- Pd2Si [P-62m], Fe2P-type structure, in tension along [10-10], other stresses relaxed: DFT-PBEsol (remark: past the first instability in r2SCAN) true stress σ at a tensile strain of 20% 13.4 GPa, true stress σ at a tensile strain of 22.5% 13.9 GPa, true stress σ at a tensile strain of 25% 14.0 GPa, true stress σ at a tensile strain of 27.5% 14.1 GPa, true stress σ at a tensile strain of 30% 14.1 GPa, true stress σ at a tensile strain of 32.5% 14.2 GPa
- Ge dangling-bond defect of the Ge_2O≡Ge type near the interface of SiO2 on Ge(001), 0.6 Å into the Ge from interface 1, total charge 0, reaction: Ge• + HCl → Ge-Cl + H: r2SCAN+rVV10 (remark: one path at one site in one model; the released atom ends up bonded, not free; an end point may not be fully relaxed; may include a change elsewhere in the stack; the path dips below its start; not checked against measurements) energy change of the reaction (products minus reactants) 0.61 eV
- (CH3)3CNH(a) → CH3C(CH3)NH(a) + CH3(a), HfN(100), Hf/N termination: rev-vdW-DF2 (remark: this method missed its lab check) activation barrier relative to the adsorbed reactant 1.37 eV
- beta-silicon nitride, carbon replacing silicon (C(Si)): DFT-r2SCAN off-center distance of the C dopant, charge state +1 0.69 Å
- zircon-type hafnium silicate, manganese replacing hafnium (Mn(Hf)), total spin moment of 5 μB in the +2 charge state and 4 μB in the +1 charge state: DD-r2SCAN (remark: the spin is unsure; one vibration describes it poorly; the carrier changes its orbital on the way; from an extrapolated curve; such barriers missed their lab check, and real ones can be far lower) classical hole capture barrier at charge +1 from the configuration coordinate diagram 0.09 eV, non-radiative hole-capture barrier by Marcus theory, starting from charge state +1 0.09 eV
- gaseous Rh(Me-amd)(C2H5)I(CO)2, Me-amd: N,N'-dimethylacetamidinate: ωB97X-D3(BJ) (remark: a species has a lower, rearranged form) μ 4.69 D
- Zr(NEtMe)4 adsorbed on bare Pd(111), non-dissociative adsorption, θ = 0.61 nm⁻²: rev-vdW-DF2 (remark: the same calculation in r2SCAN+rVV10 missed its lab check) E_slab+ads − E_slab − E_ads,free -3.12 eV
- TaC [Fm-3m], in tension along [100], other stresses relaxed: RPBE (remark: past the first instability in r2SCAN) true stress σ at a tensile strain of 5% 24.7 GPa
- single O atom inserted into amorphous W39Si23N38, in one cell, at the most stable site, with nearby atoms Si 1.69, Si 1.74, W 2.17 Å away: DFT-r2SCAN (remark: a learned potential made the glass) O vib. freq. (lowest of 3, fixed host) 431 cm-1, middle of the three O normal-mode frequencies in a rigid host 478 cm-1, O vibrational frequency (frozen host, highest of three modes) 755 cm-1
- amorphous indium gallium zinc oxide with an atomic ratio of In:Ga:Zn = 1:1:4, In atom (bonded to 5 O at 2.08 to 2.28 Å), quenched, defect-free, sample ID 6: r2SCAN with semicore states (remark: such values missed their lab check, which had only other elements; a learned potential made the glass) ¹¹⁵In nuclear quadrupole coupling constant (C_Q) 196 MHz
- perovskite SrTiO3 with 6 Ca for Sr and 6 Hf for Ti in 8 formula units, one quasi-random cell, stress-free: DFT-PBEsol (remark: not checked against measurements; the perovskite cell's tilts and polarity may come from its cation order) excess energy over a mechanical mixture of 0.25 perovskite SrTiO3 and 0.75 perovskite CaHfO3 94.7 meV per formula unit
- perfect fcc lattice of copper, 0 K tensile loading normal to (11-1), laterally clamped and unsheared, slip excluded by the minimal cell, tension-positive convention: DFT-PBEsol axial stress at an applied strain of 18% 25.1 GPa, axial stress at an applied strain of 21% 25.9 GPa, axial stress at an applied strain of 24% 25.9 GPa, axial stress at an applied strain of 24.75% 25.8 GPa, axial stress at an applied strain of 25.5% 25.7 GPa, axial stress at an applied strain of 27% 25.3 GPa